DFT results

[r²SCAN+rVV10] Cs2PbNb6Cl18 (No. 148): incompressibility = 27 GPa
[r2SCAN] Zn2Al2S5 (No. 4): incompressibility = 47 GPa
[r2SCAN] La3CoRu (P21/m): incompressibility = 50 GPa
[r2SCAN] MnRhPt6 (No. 225): incompressibility = 250 GPa